When ordered Cd0.5Hg0.5Se [#115] (superlattice with a 3 + 3 repeat) is calculated with r2SCANh, the calculated bandgap energy is 0.6 eV.
We ran BEEF-vdW on the Hf-V-Mo compound Hf8VMo [#10] (superlattice with a 1 + 1 repeat) and found that its calculated bandgap energy is 0.0 eV.
When NaLiB2C2 [#187] (superlattice with a 2 + 2 repeat) is calculated with PBE0@PBE, the calculated bandgap energy is 2.5 eV.
We ran r²SCAN on the Ta-Nb-Ga-Pt compound Ta3Nb3GaPt [#146] (superlattice with a 1 + 1 repeat) and found that its calculated bandgap energy is 0.0 eV.
We ran HSE06 on Mn2CoRhZn4 [P4/mmm] (2 + 2 superlattice) and found that its calculated bandgap energy is 0.0 eV.
When Li3AgH4Se4 [#3] is calculated with HSEsol, the calculated bandgap energy is 3.1 eV.
When CaLaTe2 (calcium lanthanum telluride) [#123] is calculated with HSE12, the calculated bandgap energy is 0.0 eV.
When Ba3STe2 [P-3m1] is calculated with HSE06, the calculated bandgap energy is 2.3 eV.
When Hg3ZnSeSTe2 [#156] (superlattice with a 1 + 1 repeat) is calculated with SCAN, the calculated bandgap energy is 0.0 eV.
We ran HSE06 on Cs2Au2TeSe [#12] (superlattice with a 2 + 2 repeat) and found that its calculated bandgap energy is 2.5 eV.
When PbCdSTe [#160] is calculated with LDA, the calculated bandgap energy is 0.5 eV.
We ran mBEEF on the Ta-Co-Ru compound Ta2Co3Ru [#166] and found that its calculated bandgap energy is 0.0 eV.
We ran r2SCAN+SOC on the La-Au-Al-Ga compound LaAuAlGa2 [#44] and found that its calculated bandgap energy is 0.0 eV.
We ran HSE06 on ZnIn2GeAs2P2 [#42] (superlattice with a 1 + 1 repeat) and found that its calculated bandgap energy is 1.1 eV.
We ran WC on the Co-Cu-Ag compound Co4CuAg [#123] (superlattice with a 1 + 1 repeat) and found that its calculated bandgap energy is 0.0 eV.
We ran PBEsol+DMFT on Co2PtPdSi2 (cobalt platinum palladium silicide) [#115] and found that its calculated bandgap energy is 0.0 eV.
We ran WC on TaMoC2 (tantalum molybdenum carbide) [#187] (superlattice with a 1 + 1 repeat) and found that its calculated bandgap energy is 0.0 eV.
We ran HSE06 on Zr6Al2BC [#225] (superlattice with a 1 + 1 repeat) and found that its calculated bandgap energy is 0.0 eV.
When In4Bi [P-3m1] is calculated with r²SCAN, the calculated bandgap energy is 0.0 eV.
We ran PBEsol on B2 RhIn and found that its calculated bandgap energy is 0.0 eV.
When bismuth orthotantalate [#141] is calculated with HSE06, the calculated bandgap energy is 4.0 eV. Experimentally, BiTaO4 (phase not stated) has a band gap of 2.7 eV.
When the Pt-Au-Ni-Ga compound PtAuNiGa [#129] (superlattice with a 1 + 1 repeat) is calculated with HSE06, the calculated bandgap energy is 0.0 eV.
When YLuTa2S8 (yttrium lutetium tantalum sulfide) [#10] (superlattice with a 2 + 2 repeat) is calculated with HSE12s (remark: doubtful: differences from other cells or methods may come from unequal k-meshes, smearings or other settings), the calculated bandgap energy is 1.0 eV.
We ran HSE06 on C49 TiSi2 [Cmcm] and found that its calculated bandgap energy is 0.0 eV. When TiSi2 (Cmcm) is measured, the band gap is 0 eV (C49, metallic, no gap).
When YAgGe (yttrium silver germanide) [#194] is calculated with HSE06, the calculated bandgap energy is 0.0 eV.
When the Y-Al-Ga-Sn compound Y4AlGaSn4 [#59] (superlattice with a 2 + 2 repeat) is calculated with PBEsol, the calculated bandgap energy is 0.0 eV.